{"compound": "tetragonal (P4mm) BaTiO₃(001) sandwiched between short-circuited Pt(001) electrodes", "system": "17 cation planes thick, ending in BaO, fcc Pt strained to fit the film, abrupt single-domain model, with Pb in place of all the outermost cations at its top interface, polarized away from the top interface, at the interface that the polarization points away from", "method": "r2SCAN+rVV10", "remark": "not checked against measurements", "areal density of O(film)–Pt(electrode) contacts [per nm²]": 6.4, "shortest O(film)–Pt(electrode) distance [Å]": 2.07, "mean contact distance between the film's oxygen and the electrode's platinum atoms [Å]": 2.07, "areal density of Pb(film)–Pt(electrode) contacts [per nm²]": 6.4, "shortest Pb(film)–Pt(electrode) distance [Å]": 2.69, "mean contact distance between the film's lead and the electrode's platinum atoms [Å]": 2.69}